Computed values

We ran TASK on AgAlSe2O8 (space group C2/m) (remark: doubtful) and found that its directionally averaged hole effective mass (harmonic mean) is 6.382 m_e.

We ran optB88-vdW on BaTiAs2S8 (space group P-3) and found that its directionally averaged hole effective mass (harmonic mean) is 1.070 m_e.

When MgHg3Se4 (space group P-43m) is calculated with MGGAC, the directionally averaged hole effective mass (harmonic mean) is 0.273 m_e.

We ran r²SCAN on Li₂HgSiSe₄ (space group I4̄2m, tetragonal) and found that its directionally averaged hole effective mass (harmonic mean) is 1.315 m_e.

We ran TM on SrSn₂S₃ (space group P3̄m1, trigonal) and found that its directionally averaged hole effective mass (harmonic mean) is 0.237 m_e.

When CaHfN2 (space group I-42d) is calculated with r²SCAN, the directionally averaged hole effective mass (harmonic mean) is 1.346 m_e.

When CaMg₂NAs (space group P4/mmm, tetragonal) is calculated with r²SCAN, the directionally averaged hole effective mass (harmonic mean) is 0.172 m_e and the median optical excitation energy is 3.811 eV.

When Sr₂TiO₄ (space group Pbam, orthorhombic) is calculated with r²SCAN+rVV10, the directionally averaged hole effective mass (harmonic mean) is 1.218 m_e.

When Mg₃ZnS₂Te₂ (space group Pmm2, orthorhombic) is calculated with PBEsol+D3(BJ) (remark: doubtful), the directionally averaged hole effective mass (harmonic mean) is 0.729 m_e.

We ran r²SCAN on Na2LiAu3C6 (space group R32) (remark: doubtful) and found that its directionally averaged hole effective mass (harmonic mean) is 0.852 m_e.

When ScInN2 (space group R-3m) is calculated with r²SCAN, the directionally averaged hole effective mass (harmonic mean) is 0.422 m_e.

We ran WC on MgHfIrAl (space group F4̄3m, cubic) and found that its directionally averaged hole effective mass (harmonic mean) is 0.624 m_e.